Simulation summary

Formula	Symmetry	Functional	Result
ZnAgLa₄	P4/mmm, no. 123	r2SCAN	mean Bader basin volume (La) 31.1 Å³; mean Bader basin volume (Ag) 32.0 Å³; mean Bader basin volume (Zn) 29.1 Å³
PtBa₄N	C2/m, no. 12	r2SCAN+rVV10	mean Bader basin volume (Ba) 44.0 Å³; mean Bader basin volume (Pt) 41.5 Å³; mean Bader basin volume (N) 21.2 Å³
Ag₃SbI₂F₆	C2/m, no. 12	r2SCAN	mean Bader basin volume (Ag) 23.4 Å³; mean Bader basin volume (Sb) 8.3 Å³; mean Bader basin volume (I) 39.5 Å³; mean Bader basin volume (F) 15.7 Å³
Rh₆Cr₅Si	Immm, no. 71	r2SCAN	mean Bader basin volume (Cr) 10.3 Å³; mean Bader basin volume (Rh) 16.6 Å³; mean Bader basin volume (Si) 10.0 Å³
YLa₄S₇	Cm, no. 8	r2SCAN+rVV10	mean Bader basin volume (La) 21.4 Å³; mean Bader basin volume (Y) 14.8 Å³; mean Bader basin volume (S) 29.9 Å³
gamma-brass Zn₁₁Fe₂	-	r2SCAN	mean Bader basin volume (Fe) 12.8 Å³; mean Bader basin volume (Zn) 13.8 Å³
RuMgNd₂O₆	P2₁/c, no. 14	r2SCAN	mean Bader basin volume (Nd) 15.8 Å³; mean Bader basin volume (Mg) 4.4 Å³; mean Bader basin volume (Ru) 10.4 Å³; mean Bader basin volume (O) 12.4 Å³
LaAg3Zn	I4mm	r2SCAN	mean Bader basin volume (La) 24.0 Å³; mean Bader basin volume (Ag) 22.2 Å³; mean Bader basin volume (Zn) 17.1 Å³